{"formula": "C15 Ir2La", "xc": "GGA-PBEsol", "E_form [eV atom⁻¹]": -0.7}